| compound | symmetry | system | functional | mean density of states in a window of roughly ±0.2 eV centred on EF [states/eV per atom] |
|---|---|---|---|---|
| tetragonal MoPt3 | #139 | (100)-oriented surface, 3.9 Å thick film | PBEsol | 1.218 |